Simulation summary

1. mercury sulfide (HgS) (space group No. 136): HSE06 calculated widest band gap in the vicinity of the Fermi level 0.496 eV, calculated HOMO-LUMO gap 0.496 eV; vs experiment: HgS (P3121): band gap = 2.0 eV (red form)
2. intermetallic Rh4NiZn(0 1 0) (space group No. 12), 11.8 Å thick film: LDA DOS within ~0.2 eV of EF 1.681 states/eV per atom
3. strontium cobalt gold nitride (Sr2CoAuN) (space group No. 123): r2SCAN unit-cell edge length a 5.397 Å, unit-cell edge length c 3.526 Å
4. Hf2TeS3 (space group P-3m1): PET-MAD-S 1.6 (machine-learned potential) (remark: doubtful: it includes the strain energy of another functional's geometry) mixing enthalpy with respect to P-3m1 HfS2 and P-3m1 HfTe2 4.326 meV per atom
5. tin telluride (SnTe) (space group No. 62), Se(Te) defect, 6.25% Se doping: r²SCANh calculated widest band gap in the vicinity of the Fermi level 0.852 eV, calculated HOMO-LUMO gap 0.852 eV; vs experiment: undoped SnTe (NaCl type, Fm-3m): band gap = 0.18 eV (at L)
6. L12 CoPt3, Ni(Pt) defect, substituted fraction x = 1/24: HSE12s (remark: doubtful) total magnetization of the cell 29.67 μ_B
7. CdZn3S2Se2 (space group No. 6), Zn(Cd)⁰ defect, 32-atom cell, chemical potentials of the pure elements: r²SCAN+D3(BJ)-ATM E_form -0.25 eV
8. intermetallic ZrAu (space group No. 123), Ag(Au) defect, substituted fraction x = 1/16: r2SCAN unit-cell edge length a 3.075 Å, unit-cell edge length c 4.117 Å, average nearest-neighbor distance at the 12-coordinate dopant site 3.030 Å, relative change in mean atomic volume 0.099 %